Simulation summary

Rh growth on Rh(211) by thermal ALD with (1,3-cyclohexadiene)(ethylcyclopentadienyl)rhodium followed by NH3 (doses: 10 Pa for 2 s then 100 Pa for 10 s, with 5 s purges, chd: 1,3-cyclohexadiene) was studied in a mean-field microkinetic model on RPBE//rev-vdW-DF2 (worse than guessing on published processes) (remark: this model missed its lab check; every site acts as a step edge in the model; the precursor already loosens a ligand as it lands; the model has no sink for the precursor's carbon, so any that stays limits growth; no growth of Rh, with solid C favoured; that may be false, as this functional puts deposition too far uphill; a gap in growth may be false, as a full layer can jam in the model), where its net growth per cycle (GPC) of Rh at 100 °C equals 0.00 atoms/nm².